DFT results

Within transition-state theory on r2SCAN+rVV10, the reaction RuO4 → RuO3* + O* at a full inhibitor layer of 1,3-dimethylimidazol-2-ylidene (bound by IMe → C5H7N2* + ½ H2; 3.4 per nm²), less one molecule per cell, on Cu(111) (clean surface) (supercell area 1.48 nm², p_gas = 10 Pa) (remark: not checked against measurements; the inhibitors move aside, over an unknown barrier; with estimated vibrations) is found to have an Arrhenius activation energy referenced to the adsorbed state at 250 °C of 0.73 eV, a log10(ν / s⁻¹) of the reaction out of the adsorbed state at 250 °C of 13.2, a log10(k/s⁻¹) from the adsorbed state at 250 °C of 6.1, a log10(k_rev/s⁻¹) at 250 °C of 9.6 and a log10 of the forward rate per site in s⁻¹ at 250 °C, ignoring the reverse reaction of 4.2.